According to DFT-r2SCAN, the RbScCr₂O₈(101̄2) surface (space group P3̄m1) (O-terminated, with O and CrO₂ beneath) has a theoretical energy gap at the surface of 2.21 eV.
According to DFT-r2SCAN, the (10-2) surface of PrSc3(BO3)4 (space group C2/c) (ending in half a plane of B4O12 over PrSc3) (remark: 4f levels left out) has a position of filled surface states above the valence band edge of 0.95 eV, an onset of empty surface states below the bulk CB edge of 0.40 eV and a scalar surface stress ½ Tr f (positive if tensile) of 0.7 N/m.
According to DFT-r2SCAN, melilite-type Ba₂CuGe₂O₇ has a nearest-neighbour bond length d(Ge–O) of 1.72 Å, a nearest-neighbour bond length d(Cu–O) of 1.94 Å and a nearest-neighbour bond length d(Ba–O) of 2.67 Å.
At the DFT-r2SCAN level, a neutral F vacancy defect in BaAgSF (space group P4/nmm) (fluorine chemical potential at its upper limit) shows an E_f (unrelaxed) of 6.69 eV.
According to r²SCAN with HSE06 band edges, Ge vacancy in Ge7Si9 (space group Pm) (site 1a at 0.63 0 0.63) has a PL band width W(300 K) for hole capture by the -2 state of 0.21 eV.
According to DFT-HSE06, the Rb₂Be₂Si₂O₇(010) surface (space group Pnn2) (Si-terminated, with Be₂O₆ beneath, from the bulk band edges) has a valence band maximum below the vacuum level of 7.39 eV.
At the DFT-r2SCAN level, the SrIr₂(100) surface (space group Fd3̄m) (terminated by a half-occupied layer of Ir, with Sr beneath) shows a scalar surface stress ½ Tr f (positive if tensile) of 1.7 N/m.
At the DFT-HSE06 level, a Ga vacancy defect in Ag₂InGaTe₄ (space group I4̄) shows a transition level ε(0/1−) measured from the VBM of 0.23 eV and a transition level ε(0/1−) measured down from the CBM of 0.91 eV.
According to DFT-r2SCAN, the Sr₂Ca₃Ag₂(001) surface (space group C2/m) (Ca-terminated, with Ag beneath) has a specific surface energy of 0.52 J/m2.
At the PBE0 level, Ge on Si's site next to Si on N's site in β-Si3N4 (space group P63/m) (remark: Ge_Si–Si_N can rearrange into a lower defect) shows an Eb for Ge_Si⁰ + Si_N²⁺ ⇌ (Ge_Si-Si_N)²⁺ (positive means attraction) of 1.93 eV and an Eb for Ge_Si⁰ + Si_N¹⁻ ⇌ (Ge_Si-Si_N)¹⁻ (positive means attraction) of 2.41 eV.
At the DFT-r2SCAN level, As on Ge's site next to C on Ge's site in diamond-cubic Ge (space group Fd-3m) shows a minimum energy found with respect to the nearest pair for charge +1 and defect–defect distance 4.01 Å of -0.38 eV, a minimum energy found with respect to the nearest pair for charge +1 and defect–defect distance 4.71 Å of -0.41 eV and a minimum energy found with respect to the nearest pair for charge +1 and defect–defect distance 5.68 Å of -0.39 eV.
At the DFT-r2SCAN level, a dilute Si impurity in Sc₆In₂O (space group Fm3̄m) (remark: it replaces In; with a chemical potential of -1.53 eV for the replaced atom) shows a heat of solution ΔH_sol from the pure element of -1.46 eV.
According to r²SCAN with HSE06 band edges, a F-for-O substitution in monoclinic lanthanum tantalate (4e site (0.16, -0.01, 0.14)) (remark: further charges may be stable) has a transition level ε(1+/0) measured from the VBM of 4.82 eV and a transition level ε(1+/0) measured down from the CBM of 0.21 eV.
According to DFT-r2SCAN, a dilute P solute in A15 Mo3Ge (space group Pm-3n) (remark: it replaces Ge; with a chemical potential of -0.62 eV for the replaced atom) has a heat of solution ΔH_sol from the pure element of -0.68 eV.
According to DFT-HSE06, C on O's site in monoclinic ZrO2 (space group P21/c) has a transition level ε(3+/2−) measured from the VBM of 2.95 eV and a transition level ε(3+/2−) measured down from the CBM of 2.26 eV.
According to DFT-r2SCAN, the C15 HfNi₂(111) surface (terminated by a half-occupied layer of Hf, with 3 Ni beneath) has a work function Φ of 3.54 eV.
According to DFT-HSE06, the (110) surface of YNiSb (space group F-43m) (ending in YNiSb over YNiSb, from the bulk band edges) has a valence band maximum below the vacuum level of 3.67 eV.
According to DFT-r2SCAN, the Bi₅Cu₄S₁₀(001) surface (space group C2/m) (S-terminated, with Cu beneath) has a work function Φ of 5.41 eV.
At the r²SCAN with HSE06 band edges level, La on Ca's site in SrCa3O4 (space group Pm-3m) (remark: further charges may be stable) shows a number of unpaired electrons (q = +1) of 0.00 and a number of unpaired electrons (q = 0) of 1.
At the DFT-r2SCAN level, the NbFeAs(101) surface (space group Pnma) (NbAs-terminated, with Nb beneath) shows a vertical relaxation of surface niobium (negative towards the centre of the slab) of -0.44 Å and a vertical relaxation of surface arsenic (negative towards the centre of the slab) of 0.17 Å.
According to r²SCAN+rVV10 with HSE06 band edges, an Er-for-Ca substitution in SrCaMgSbAs (space group Cmc2₁) (growth conditions most conducive to defect formation) has an E_form at the VBM (q = +1) of -0.28 eV and an E_form at the VBM (q = 0) of 1.26 eV.
At the DFT-HSE06 level, a N vacancy defect in wurtzite aluminum nitride (space group P6₃mc) shows a total magnetization for charge state q = +3 of 0 Bohr magnetons, a total magnetization for charge state q = +2 of 1 Bohr magnetons, a total magnetization for charge state q = +1 of 0 Bohr magnetons, a total magnetization for charge state q = 0 of 1 Bohr magnetons and a total magnetization for charge state q = -2 of 1 Bohr magnetons.
At the r²SCAN+rVV10 with HSE06 band edges level, a Li-for-Cd substitution in Mg₂CdSe₃ (space group Cc) (growth conditions most conducive to defect formation) (remark: further charges may be stable) shows an E_form at the VBM (q = +1) of 1.17 eV, an E_form at the VBM (q = 0) of 1.05 eV and an E_form at the VBM (q = -1) of 1.85 eV.
According to DFT-r2SCAN, the LaRuBN(110) surface (space group P4/nmm) (terminated by a half-occupied layer of Ru, with LaBN beneath) has a specific surface energy of 1.25 J/m2.